First-principles data

We ran r2SCAN+rVV10//rev-vdW-DF2 on loss of a C atom from CNH* to the Al-terminated Al3Ti(110) surface, leaving NH* + C* (remark: the same calculation in rev-vdW-DF2 missed its lab check) and found that its activation barrier from the adsorbed reactant is 0.56 eV.